DD-r²SCAN predicts that Au on Ga's site in InGaZnO4 (P2/m) (with its cations ordered, in its lowest form at each charge) (remark: the supercell may bias an open shell's anisotropy; not checked against measurements) has a lowest diagonal component of the elastic dipole tensor in its principal axes, for charge state +1 and a Fermi level at the valence band edge (positive if it swells the crystal) of 6.7 eV, an elastic dipole tensor, middle principal component, q = +1, EF at VBM, positive if the defect expands the lattice of 12.2 eV and a largest elastic dipole eigenvalue at charge +1, Fermi energy at the valence-band maximum (positive if the lattice expands) of 14.5 eV.

DFT (r2SCAN) gives Sb on Ti's site in alpha-Ti (P63/mmc) (remark: the same calculation in PBEsol missed its lab check) a P_min, lowest principal value of the elastic dipole tensor Pij (P > 0 for expansion) of 1.2 eV, a second-largest principal component of the elastic dipole tensor (positive if the defect expands the lattice) of 1.2 eV and a largest eigenvalue of the defect force-dipole tensor (positive when the defect expands the lattice) of 3.3 eV.

RPBE gives a silicon-on-cobalt antisite defect (Si_Co) in B20 cobalt monosilicide (No. 198) (remark: not checked against measurements) a P_min, lowest principal value of the elastic dipole tensor Pij (P > 0 for expansion) of 6.6 eV, a second-largest principal component of the elastic dipole tensor (positive if the defect expands the lattice) of 6.6 eV and a largest eigenvalue of the defect force-dipole tensor (positive when the defect expands the lattice) of 9.3 eV.

DD-r²SCAN gives the aluminum-aluminum pair (Al_Si–Al_Si) in c-silicon (energetically preferred configuration in each charge state) (remark: the pair may not be bound) a lowest diagonal component of the elastic dipole tensor in its principal axes, for charge state -2 and a Fermi level at the valence band edge (positive if it swells the crystal) of 6.5 eV, an elastic dipole tensor, middle principal component, q = -2, EF at VBM, positive if the defect expands the lattice of 6.8 eV and a largest elastic dipole eigenvalue at charge -2, Fermi energy at the valence-band maximum (positive if the lattice expands) of 6.8 eV.

DD-r²SCAN predicts that a palladium-for-magnesium substitution (Pd_Mg) in magnesium oxide (No. 225) (energetically preferred configuration in each charge state) (remark: the supercell may bias an open shell's anisotropy; not checked against measurements) has a lowest diagonal component of the elastic dipole tensor in its principal axes, for charge state -1 and a Fermi level at the valence band edge (positive if it swells the crystal) of 9.1 eV, an elastic dipole tensor, middle principal component, q = -1, EF at VBM, positive if the defect expands the lattice of 9.1 eV and a largest elastic dipole eigenvalue at charge -1, Fermi energy at the valence-band maximum (positive if the lattice expands) of 17.4 eV.

DD-r²SCAN predicts that the vacancy-vacancy pair (V_Cu–V_Cu) in cuprous oxide (No. 224) (energetically preferred configuration in each charge state) (remark: the supercell may bias an open shell's anisotropy; not checked against measurements) has a lowest principal elastic dipole moment at charge 0 (positive sign: defect expands the lattice) of -15.4 eV, an intermediate eigenvalue of the elastic dipole tensor in charge state 0 (positive for lattice expansion) of -13.7 eV and a largest eigenvalue of the defect force-dipole tensor at charge 0 (positive when the defect expands the lattice) of -13.6 eV.

DFT-PBEsol gives interstitial Na in 4H-SiC (P63mc) (in the lowest form on its migration path) (remark: not checked against measurements) a lowest diagonal component of the elastic dipole tensor in its principal axes, for charge state +1 and a Fermi level at the valence band edge (positive if it swells the crystal) of 9.5 eV, an elastic dipole tensor, middle principal component, q = +1, EF at VBM, positive if the defect expands the lattice of 18.7 eV and a largest elastic dipole eigenvalue at charge +1, Fermi energy at the valence-band maximum (positive if the lattice expands) of 18.7 eV.

hybrid DFT (HSE06) gives Se on O's site in monoclinic HfO2 (P21/c) (in its lowest form at each charge) (remark: not checked against measurements) a lowest principal elastic dipole moment at charge 0 (positive sign: defect expands the lattice) of -1.1 eV, an intermediate eigenvalue of the elastic dipole tensor in charge state 0 (positive for lattice expansion) of 11.3 eV and a largest eigenvalue of the defect force-dipole tensor at charge 0 (positive when the defect expands the lattice) of 29.2 eV.

DFT-PBEsol gives a tungsten interstitial defect (W_i) in wurtzite gallium nitride (minimum-energy geometry along the jump path) (remark: the supercell may bias an open shell's anisotropy; not checked against measurements) a lowest diagonal component of the elastic dipole tensor in its principal axes, for charge state +3 and a Fermi level at the valence band edge (positive if it swells the crystal) of 16.7 eV, an elastic dipole tensor, middle principal component, q = +3, EF at VBM, positive if the defect expands the lattice of 30.0 eV and a largest elastic dipole eigenvalue at charge +3, Fermi energy at the valence-band maximum (positive if the lattice expands) of 30.8 eV.

DD-r²SCAN gives the hydrogen-vacancy pair (H_i–V_Sn) in rutile tin dioxide (energetically preferred configuration in each charge state) (remark: the supercell may bias an open shell's anisotropy; not checked against measurements) a lowest diagonal component of the elastic dipole tensor in its principal axes, for charge state -2 and a Fermi level at the valence band edge (positive if it swells the crystal) of 1.8 eV, an elastic dipole tensor, middle principal component, q = -2, EF at VBM, positive if the defect expands the lattice of 6.7 eV and a largest elastic dipole eigenvalue at charge -2, Fermi energy at the valence-band maximum (positive if the lattice expands) of 16.0 eV.

hybrid DFT (HSE06) predicts that the vacancy-silicon pair (V_O–Si_Al) in alpha-alumina (No. 167) (energetically preferred configuration in each charge state) (remark: not checked against measurements) has a lowest diagonal component of the elastic dipole tensor in its principal axes, for charge state -1 and a Fermi level at the valence band edge (positive if it swells the crystal) of 2.6 eV, an elastic dipole tensor, middle principal component, q = -1, EF at VBM, positive if the defect expands the lattice of 6.8 eV and a largest elastic dipole eigenvalue at charge -1, Fermi energy at the valence-band maximum (positive if the lattice expands) of 26.7 eV.

DD-r²SCAN predicts that a vacancy of As next to a vacancy of In in CuAu-I ordered InGaAs2 (P-4m2) (an ordered alloy, in its lowest form at each charge) (remark: not checked against measurements) has a lowest principal elastic dipole moment at charge 0 (positive sign: defect expands the lattice) of -7.2 eV, an intermediate eigenvalue of the elastic dipole tensor in charge state 0 (positive for lattice expansion) of -1.7 eV and a largest eigenvalue of the defect force-dipole tensor at charge 0 (positive when the defect expands the lattice) of 1.1 eV.

DFT (r2SCAN) gives a carbon-for-lanthanum substitution (C_La) in A-type lanthanum oxide (energetically preferred configuration in each charge state) (remark: not checked against measurements) a lowest diagonal component of the elastic dipole tensor in its principal axes, for charge state +1 and a Fermi level at the valence band edge (positive if it swells the crystal) of -6.2 eV, an elastic dipole tensor, middle principal component, q = +1, EF at VBM, positive if the defect expands the lattice of -6.2 eV and a largest elastic dipole eigenvalue at charge +1, Fermi energy at the valence-band maximum (positive if the lattice expands) of 7.3 eV.

DD-r²SCAN gives a substitutional rhenium atom (Re_C) in cubic diamond (carbon) (energetically preferred configuration in each charge state) a lowest principal elastic dipole moment at charge 0 (positive sign: defect expands the lattice) of 40.4 eV, an intermediate eigenvalue of the elastic dipole tensor in charge state 0 (positive for lattice expansion) of 40.4 eV and a largest eigenvalue of the defect force-dipole tensor at charge 0 (positive when the defect expands the lattice) of 47.0 eV.

DFT-PBEsol predicts that a boron-for-nitrogen substitution (B_N) in θ-tantalum nitride (No. 187) (remark: not checked against measurements) has a P_min, lowest principal value of the elastic dipole tensor Pij (P > 0 for expansion) of 5.0 eV, a second-largest principal component of the elastic dipole tensor (positive if the defect expands the lattice) of 8.5 eV and a largest eigenvalue of the defect force-dipole tensor (positive when the defect expands the lattice) of 8.5 eV.

hybrid DFT (HSE06) predicts that interstitial Pt in beta-Si3N4 (P63/m) (in its lowest form at each charge) (remark: the supercell may bias an open shell's anisotropy; not checked against measurements) has a lowest diagonal component of the elastic dipole tensor in its principal axes, for charge state +1 and a Fermi level at the valence band edge (positive if it swells the crystal) of 0.0 eV, an elastic dipole tensor, middle principal component, q = +1, EF at VBM, positive if the defect expands the lattice of 4.0 eV and a largest elastic dipole eigenvalue at charge +1, Fermi energy at the valence-band maximum (positive if the lattice expands) of 13.0 eV.